Q: What does rev-vdW-DF2 give for Rh(PF$_{3}$)* on Rh(111) (remark: some starts fell apart, so it may be short-lived)?
A: The minimum Rh-Rh bond length between adsorbate and surface is 2.51 Å, the Rh–P bond length in the adsorbate is 2.15 Å and the longest F-P bond length in the adsorbate is 1.59 Å.